{"compound": "WTl₆O₁₂", "space_group": "R3̄", "method": "r²SCAN", "E_form [eV per atom]": -1.11}